Calculated properties

| Compound | Space group | Case | Method | Work function [eV] |
|---|---|---|---|---|
| (001) monoclinic Rh2Cu5 surface | C2/c | 10.0 Å film | LDA | 4.5 |
| (010) orthorhombic Ca3Mg2In3 surface | Immm | 7.4 Å film | r²SCAN+D3(BJ)-ATM | 3.3 |